Within r2SCAN+rVV10, CuAsO4 [C2/m] is found to have a volume of 11.7 A^3/atom.
Within r2SCAN+U, a random alloy of Sr2Mo0.25Ru0.75O4 [I4/mmm] (remark: One of its two starts of the spins gave no result, and may have been far lower, so its energies are only upper limits) is found to have a volume of 13.8 A^3/atom.
Within r2SCAN+U, Cr7(PO4)6 [P-1] is found to have a volume of 10.9 A^3/atom.
GdCoC [P42/mmc] was studied in r²SCAN, where its volume equals 15.7 A^3/atom.